LuIrSn (space group P6̄2m), structure optimized with r2SCAN by DFT-PBEsol → specific Sharvin conductance, (0001) plane 0.610 ×10¹⁵ S/m², specific Sharvin conductance, (101̄0) plane 0.315 ×10¹⁵ S/m², specific Sharvin conductance, (112̄0) plane 0.316 ×10¹⁵ S/m², specific Sharvin conductance, (101̄1) plane 0.556 ×10¹⁵ S/m²
ZrAl3-type Pd₃In (space group I4/mmm), structure optimized with r2SCAN by DFT-HSE06 → specific Sharvin conductance, (001) plane 0.228 ×10¹⁵ S/m², specific Sharvin conductance, (100) plane 0.259 ×10¹⁵ S/m², specific Sharvin conductance, (110) plane 0.254 ×10¹⁵ S/m², specific Sharvin conductance, (101) plane 0.256 ×10¹⁵ S/m², specific Sharvin conductance, (111) plane 0.256 ×10¹⁵ S/m²
ZrTi₂Ni₉ (space group R3̄m), structure optimized with r2SCAN by DFT-r2SCAN → specific Sharvin conductance, (0001) plane 0.213 ×10¹⁵ S/m², specific Sharvin conductance, (101̄0) plane 0.132 ×10¹⁵ S/m², specific Sharvin conductance, (112̄0) plane 0.129 ×10¹⁵ S/m², specific Sharvin conductance, (101̄1) plane 0.139 ×10¹⁵ S/m²
CrB-type SrSi, geometry optimized at the r²SCAN level, axis convention c < a < b by DFT-r2SCAN → specific Sharvin conductance, (001) plane 0.225 ×10¹⁵ S/m², specific Sharvin conductance, (100) plane 0.150 ×10¹⁵ S/m², specific Sharvin conductance, (010) plane 0.0979 ×10¹⁵ S/m², specific Sharvin conductance, (110) plane 0.148 ×10¹⁵ S/m², specific Sharvin conductance, (101) plane 0.201 ×10¹⁵ S/m², specific Sharvin conductance, (011) plane 0.215 ×10¹⁵ S/m²
RbAu₄In₂ (space group I4/mcm), structure optimized with r2SCAN by LAK → specific Sharvin conductance, (001) plane 0.541 ×10¹⁵ S/m², specific Sharvin conductance, (100) plane 0.306 ×10¹⁵ S/m², specific Sharvin conductance, (110) plane 0.295 ×10¹⁵ S/m², specific Sharvin conductance, (101) plane 0.446 ×10¹⁵ S/m², specific Sharvin conductance, (111) plane 0.410 ×10¹⁵ S/m²
CaRu₂P₂ (space group I4/mmm), structure optimized with r2SCAN by DFT-r2SCAN → specific Sharvin conductance, (001) plane 0.476 ×10¹⁵ S/m², specific Sharvin conductance, (100) plane 0.378 ×10¹⁵ S/m², specific Sharvin conductance, (110) plane 0.360 ×10¹⁵ S/m², specific Sharvin conductance, (101) plane 0.389 ×10¹⁵ S/m², specific Sharvin conductance, (111) plane 0.369 ×10¹⁵ S/m²
Ti2PbC (space group P63/mmc) by r2SCAN + spin-orbit coupling (remark: not checked against measurements) → specific Sharvin conductance, (0001) plane 0.209 ×10¹⁵ S/m², specific Sharvin conductance, (101̄0) plane 0.672 ×10¹⁵ S/m², specific Sharvin conductance, (112̄0) plane 0.669 ×10¹⁵ S/m², specific Sharvin conductance, (101̄1) plane 0.663 ×10¹⁵ S/m², direction-averaged specific Sharvin conductance 0.558 ×10¹⁵ S/m²
Al (space group Fm-3m) by DFT-HSE06 (remark: not checked against measurements) → specific Sharvin conductance, (001) plane 1.50 ×10¹⁵ S/m², specific Sharvin conductance, (110) plane 1.40 ×10¹⁵ S/m², specific Sharvin conductance, (111) plane 1.43 ×10¹⁵ S/m², direction-averaged specific Sharvin conductance 1.44 ×10¹⁵ S/m²
HfBe₂ (space group P6/mmm), structure optimized with r2SCAN by r2SCAN + spin-orbit coupling (remark: the lattice has imaginary phonons at 295 K in one or more functionals) → specific Sharvin conductance, (0001) plane 0.933 ×10¹⁵ S/m², specific Sharvin conductance, (101̄0) plane 0.723 ×10¹⁵ S/m², specific Sharvin conductance, (112̄0) plane 0.734 ×10¹⁵ S/m², specific Sharvin conductance, (101̄1) plane 0.884 ×10¹⁵ S/m²
Ba₂N (space group R3̄m), structure optimized with r2SCAN by LAK (remark: without dispersion, so weakly bound layers or chains may lie too far apart) → specific Sharvin conductance, (0001) plane 0.0446 ×10¹⁵ S/m², specific Sharvin conductance, (101̄0) plane 0.218 ×10¹⁵ S/m², specific Sharvin conductance, (112̄0) plane 0.226 ×10¹⁵ S/m², specific Sharvin conductance, (101̄1) plane 0.216 ×10¹⁵ S/m²
LuNi₂Ge₂ (space group I4/mmm) by TASK (remark: not checked against measurements) → specific Sharvin conductance, (001) plane 0.760 ×10¹⁵ S/m², specific Sharvin conductance, (100) plane 0.648 ×10¹⁵ S/m², specific Sharvin conductance, (110) plane 0.625 ×10¹⁵ S/m², specific Sharvin conductance, (101) plane 0.682 ×10¹⁵ S/m², specific Sharvin conductance, (111) plane 0.644 ×10¹⁵ S/m², direction-averaged specific Sharvin conductance 0.696 ×10¹⁵ S/m²
Pd₁₃Tl₉ (space group P3̄m1), structure optimized with r2SCAN by DFT-PBEsol → specific Sharvin conductance, (0001) plane 0.300 ×10¹⁵ S/m², specific Sharvin conductance, (101̄0) plane 0.303 ×10¹⁵ S/m², specific Sharvin conductance, (112̄0) plane 0.299 ×10¹⁵ S/m², specific Sharvin conductance, (101̄1) plane 0.307 ×10¹⁵ S/m²